SrCa3Po4 (Pm-3m), under biaxial strain of +0.5% in the (110) plane by PBEsol => threshold energy for strong absorption (10 per micrometer) 2.275 eV, optical reflectivity at a wavelength of 589 nm 32.78 %, refractive index n (λ = 589 nm) 3.656, optical extinction coefficient at a wavelength of 589 nm 0.276, refractive index n (λ = 193 nm) 1.074, optical extinction coefficient at a wavelength of 193 nm 2.150
BaHfAs2O8 (P-3m1), on the lattice of BaHfP2O8 by SCAN (remark: doubtful: a control may not isolate what it is meant to, or may not be quite as described) => threshold energy for strong absorption (10 per micrometer) 6.109 eV, optical reflectivity at a wavelength of 589 nm 8.634 %, refractive index n (λ = 589 nm) 1.832, refractive index n (λ = 193 nm) 2.529, optical extinction coefficient at a wavelength of 193 nm 0.493
KMgIrCl6 (P312), on the lattice of RbMgIrCl6 by PBEsol => threshold energy for strong absorption (10 per micrometer) 4.015 eV, optical reflectivity at a wavelength of 589 nm 12.28 %, refractive index n (λ = 589 nm) 2.079, optical extinction coefficient at a wavelength of 589 nm 0.011, refractive index n (λ = 193 nm) 1.674, optical extinction coefficient at a wavelength of 193 nm 0.976
cubic antiperovskite Ca3GeO (Pm-3m) by HSE12s => threshold energy for strong absorption (10 per micrometer) 1.203 eV, optical reflectivity at a wavelength of 589 nm 33.84 %, refractive index n (λ = 589 nm) 3.317, optical extinction coefficient at a wavelength of 589 nm 1.191, refractive index n (λ = 193 nm) 1.162, optical extinction coefficient at a wavelength of 193 nm 1.473
As4GeS8 (F-43m) by rSCAN => threshold energy for strong absorption (10 per micrometer) 1.860 eV, optical reflectivity at a wavelength of 589 nm 37.75 %, refractive index n (λ = 589 nm) 4.078, optical extinction coefficient at a wavelength of 589 nm 0.646, refractive index n (λ = 193 nm) 1.631, optical extinction coefficient at a wavelength of 193 nm 2.139
Ga3AlSe3S (P3m1), at a pressure of 1.5 GPa by HSE06+D3(BJ) => threshold energy for strong absorption (10 per micrometer) 3.609 eV, optical reflectivity at a wavelength of 589 nm 22.33 %, refractive index n (λ = 589 nm) 2.792, optical extinction coefficient at a wavelength of 589 nm 0.000, refractive index n (λ = 193 nm) 2.464, optical extinction coefficient at a wavelength of 193 nm 2.407
hafnia (HfO2) (Pa-3) by PBEsol => threshold energy for strong absorption (10 per micrometer) 4.788 eV, optical reflectivity at a wavelength of 589 nm 16.98 %, refractive index n (λ = 589 nm) 2.402, optical extinction coefficient at a wavelength of 589 nm 0.000, refractive index n (λ = 193 nm) 2.142 [observed: HfO2 (phase not stated): refractive index 1.95 (infrared)]
Ag3P11 (Cm), under biaxial strain of +2% in the (100) plane by HSE06 => threshold energy for strong absorption (10 per micrometer) 2.407 eV, optical reflectivity at a wavelength of 589 nm 33.61 %, refractive index n (λ = 589 nm) 3.756, optical extinction coefficient at a wavelength of 589 nm 0.106, refractive index n (λ = 193 nm) 1.936, optical extinction coefficient at a wavelength of 193 nm 2.240